First-principles data

MgZn$_3$S$_2$Se$_2$ in Pm was studied in DFT-HSE06, where its theoretical band gap equals 2.9 eV. a (11$\bar{2}$0)-oriented Ti$_4$SnPN$_2$ surface in P$\bar{6}$m2 (7.8-Å-thick slab) was studied in DFT-HSE06, where its theoretical band gap equals 0.0 eV. The (100) surface of Zr2Sn in Pnma (5.9 Å film) was studied in DFT-r2SCAN, where its theoretical band gap equals 0.0 eV. Within HSE12s, CeS$_2$ (cerium disulfide) in Fm$\bar{3}$m is found to have a theoretical band gap of 1.8 eV. a (010)-oriented Y$_2$LuScO$_6$ surface in P2$_1$/c (10.9-Å-thick slab) was studied in HSE03, where its theoretical band gap equals 4.4 eV. Within HISS+SOC, a (101)-oriented BaMgPF surface in P4/nmm (7.8-Å-thick slab) is found to have a theoretical band gap of 2.3 eV. Within DFT-HSE06, RbBa$_2$BiO$_5$ in Immm is found to have a theoretical band gap of 3.0 eV. Within DFT-r2SCAN, a (0001) film of Co3Zn2Ge2 (about 13 Å thick (on the ordered crystal's own axes), with Hg for the outermost Zn) is found to have a theoretical band gap of 0.0 eV. Within r2SCAN+D3(BJ), a (100)-oriented Ca$_2$GeP$_2$ surface in Cmc2$_1$ (3.8-Å-thick slab) is found to have a theoretical band gap of 1.2 eV. WMoSeTe3 in Pmn21 was studied in DFT-HSE06, where its theoretical band gap equals 1.2 eV. ScAl$_2$Si in I$\bar{4}$m2 was studied in DFT-HSE06, where its theoretical band gap equals 0.0 eV. a (001)-oriented SiN$_2$ surface in Pa$\bar{3}$ (11.1-Å-thick slab) was studied in rSCAN, where its theoretical band gap equals 3.8 eV. Mg$_4$W$_3$TeO$_{16}$ in C2 was studied in RS-DDH, where its theoretical band gap equals 5.4 eV. TiNbSi4 in C2/m was studied in SCAN+rVV10, where its theoretical band gap equals 0.0 eV. a (001)-oriented BaAg$_4$Zn$_4$ surface in I4/m (9.1-Å-thick slab) was studied in SG4, where its theoretical band gap equals 0.0 eV. Within DFT-HSE06, the (110) surface of Zr6C5 in C2/m (9.5 Å film) is found to have a theoretical band gap of 0.0 eV. TaOsSb in F-43m was studied in r2SCAN+SOC, where its theoretical band gap equals 0.7 eV. Within GW (G0W0 from r2SCAN), a sheet of SrI2 in R-3m (3 layers) is found to have a theoretical band gap of 6.5 eV. Within HISS, ZrCo$_4$Ge$_6$ in I$\bar{4}$2m is found to have a theoretical band gap of 0.0 eV. a (10$\bar{1}$0)-oriented Sc$_4$Pd$_2$AuGa surface in R$\bar{3}$m (5.4-Å-thick slab) was studied in DFT-HSE06, where its theoretical band gap equals 0.0 eV. Within DFT-HSE06, a (010)-oriented LaAuIn surface in Pnma (9.6-Å-thick slab) (remark: doubtful: the gap is so narrow that the bands may be crossed or inverted) is found to have a theoretical band gap of 0.1 eV. Within DFT-HSE06, CaLa$_2$Zn in P4mm is found to have a theoretical band gap of 0.0 eV. Within HISS, BaCuCrAs2 in I-4m2 is found to have a theoretical band gap of 0.0 eV. a (110)-oriented Cs$_2$SrSn$_2$S$_4$ surface in C2/m (7.9-Å-thick slab) was studied in HISS+SOC, where its theoretical band gap equals 2.3 eV. CdAlAsSe in R3m was studied in HSE12, where its theoretical band gap equals 2.3 eV. When bulk Ta2Al (P42/mnm) is measured, the band gap is 0 eV (metallic, no gap). a (001)-oriented Ta$_2$Al surface in I4$_1$/amd (12.9-Å-thick slab) was studied in DFT-HSE06, where its theoretical band gap equals 0.0 eV. Within r2SCAN+SOC, Sc$_4$RhGa$_3$ in P4/mmm is found to have a theoretical band gap of 0.0 eV. The (101) surface of CuAl5 in P4/mmm (13.6 Å film) was studied in HISS, where its theoretical band gap equals 0.0 eV. Within rSCAN, CsAgF$_3$ in I4/mcm is found to have a theoretical band gap of 0.0 eV. When HfSi2 (Cmcm) is measured, the band gap is 0 eV (metallic, no gap). HfSi2 in P6222 was studied in DFT-r2SCAN, where its theoretical band gap equals 0.0 eV. Within HISS+SOC, the (11-20) surface of CsZnAs in P-6m2 (4.2 Å film) is found to have a theoretical band gap of 1.9 eV. Within HSEsol, YbCuAs$_2$ in P4/nmm is found to have a theoretical band gap of 0.0 eV.